Calculations on a (001)-cut slab of FeS2 (~8 Å thick) with r²SCAN yield an EA of 4.2 eV. Calculations on the (11-20) surface plane of Mg2PCl (P-6m2, hexagonal) (4.5 Å thick film) with PBE0@PBE yield an EA of 2.7 eV. With PBEsol, we obtain for the (11-20) surface plane of delafossite AgAlO2 (R-3m, rhombohedral) (8.7 Å thick film) an EA of 4.0 eV. With revPBE+D3(BJ), we obtain for the (100) surface plane of Ga3PAs2 (Imm2, orthorhombic) (3.9 Å thick film) an EA of 3.5 eV. Calculations on the (001) surface plane of B1 AgCl (5.4 Å thick film) with r2SCAN+rVV10 yield an EA of 4.2 eV. In the lab, AgCl (Fm-3m) shows an electron affinity of 3 eV. Calculations on the (100) surface plane of laurionite-type HPbOBr (10.9 Å thick film) with LDA yield an EA of 4.1 eV. Calculations on the (11-20) surface plane of GaAlN2 (R3m, rhombohedral) (6.3 Å thick film) with WC yield an EA of 3.8 eV. With PBEsol+D3, we obtain for Pb substituting for In in a sheet of InGaSe2 (1 in 8) (remark: doubtful) an EA of 4.4 eV. With HSE06@PBE, we obtain for a sheet of BiSb3Se2Te4 (Cm) (1 layer) an EA of 4.0 eV. Calculations on the (0001) surface plane of beta-Ge3N4 (7.7 Å thick film) with HSE06@PBE yield an EA of 4.7 eV. With r2SCAN+SOC, we obtain for the (11-20) surface plane of ZnSiSb2 (R3m, rhombohedral) (4.3 Å thick film) an EA of 4.4 eV. Calculations on the (100) surface plane of Cd2Hg3SeTe4 (Imm2, orthorhombic) (9.1 Å thick film) with LAK yield an EA of 4.0 eV.